* peroxide state of self-trapped holes (charge +2) in amorphous In-Ga oxide with cation ratio In:Ga = 2:1, on atoms within a few Å of an O site at the top of the valence band, originally bonded to Ga at 1.82 Å, In at 2.11 Å, In at 2.25 Å: DD-PBE0 (remark: a learned potential made the glass; not checked against measurements, and a related check on crystals missed; a single hole may be bound too weakly; one site in one model) correlation energy U -0.59 eV
* self-trapped holes (a peroxide at charge +2) in amorphous Ga-Zn oxide (Ga:Zn = 1:5), on atoms within a few Å of an O site at the top of the valence band, originally bonded to Zn at 1.91 Å, Zn at 1.92 Å, Zn at 2.06 Å, Zn at 2.08 Å: DFT-r2SCAN (remark: a learned potential made the glass; not checked against measurements, and a related check on crystals missed; a single hole may be bound too weakly; one site in one model; a lower form of another sort isn't counted; the holes would rather be in the valence band) correlation energy U -0.08 eV
* N_O defect in a-Ga-Zn-O (Ga/Zn = 1/1), at an O site originally bonded to Ga at 1.80 Å, Zn at 1.85 Å, Zn at 1.96 Å: DFT-r2SCAN (remark: a learned potential made the glass; not checked against measurements, and a related check on crystals missed; a single hole may be bound too weakly; one site in one model) correlation energy U 0.70 eV
* O vacancy near the interface of HfO2/SiO2 on Si(110), 1.0 Å into the amorphous SiO2 from interface 2, the first interface of SiO2 with HfO2, at a site bonded to 2 Hf + 1 Si: HISS (remark: one site in one model; includes a wider rearrangement of the stack; the same calculation in HSE06 missed its lab check) effective correlation energy U for defect charge q = +1 -0.53 eV
* an N vacancy near the interface of Si3N4 on the polar faces of GaN, 1.4 Å into the GaN from interface 1, the Ga face, (0001), of GaN against Si3N4, at a site bonded to 4 Ga: DFT-r2SCAN (remark: one site in one model; the same calculation in HSE06 missed its lab check) effective correlation energy U for defect charge q = +2 -0.08 eV, effective correlation energy U for defect charge q = +1 2.50 eV, effective correlation energy U for defect charge q = 0 0.26 eV
* O_i defect in amorphous In-Ga-Zn oxide, cation ratio In:Ga:Zn = 3:1:1, at a site where it rests at charge 0 as a peroxide ion, with O bonded to Zn at 2.00 Å, In at 2.19 Å, In at 2.21 Å, and O bonded to In at 2.33 Å, In at 2.42 Å, Zn at 2.50 Å, In at 2.55 Å: HSE06 (relaxed in HSE06) (remark: a learned potential made the glass; not checked against measurements, and a related check on crystals missed; one site in one model) correlation energy U -0.30 eV
* an O vacancy near the interface of amorphous Al2O3 on β-Ga2O3(-201), 1.9 Å into the amorphous Al2O3 from interface 2, at a site bonded to 3 Al: DFT-r2SCAN (remark: one site in one model; a lower structure may be missing; the same calculation in HSE06 missed its lab check) effective correlation energy U for defect charge q = +1 -1.21 eV
* nitrided SiO2 on Si(001), Si dangling bond (backed by three Si, a model of the Pb1 centre) near the interface, 0.6 Å into the Si from interface 2: DFT-HSE06 (remark: one site in one model; this method failed its lab check) effective correlation energy U for defect charge q = 0 1.00 eV
* O-vacancy defect near the interface of an amorphous HfO2 film on amorphous SiO2, 5.5 Å into the amorphous HfO2 from interface 1, at a site bonded to 3 Hf: DFT-HSE06 (remark: one site in one model; a lower structure may be missing; this method missed its lab check) effective correlation energy U for defect charge q = +1 0.63 eV
* interstitial O in amorphous InGaZnO4 of low density (5.24 g/cm³), at a site where it rests at charge 0 as a peroxide ion, with O bonded to Ga at 1.91 Å, Ga at 1.95 Å, and O bonded to In at 2.17 Å: DFT-HSE06 (remark: a learned potential made the glass; not checked against measurements, and a related check on crystals missed; a single hole may be bound too weakly; one site in one model; a lower form of another sort isn't counted) correlation energy U -0.69 eV
* a Ga dangling bond (backed by two As and one O) near the interface of Al2O3 on Ga-terminated GaAs(001), 0.7 Å into the GaAs from interface 1, the upper cation-terminated (001) face of GaAs against Al2O3: DFT-HSE06 (remark: one site in one model; this method failed its lab check on Si and SiC) effective correlation energy U for defect charge q = 0 -0.03 eV
* an O vacancy near the interface of amorphous HfO2 on amorphous Al2O3, 3.0 Å into the amorphous HfO2 from interface 2, at a site bonded to 2 Hf: DFT-r2SCAN (remark: one site in one model; a lower structure may be missing; the same calculation in HSE06 missed its lab check) effective correlation energy U for defect charge q = +1 0.48 eV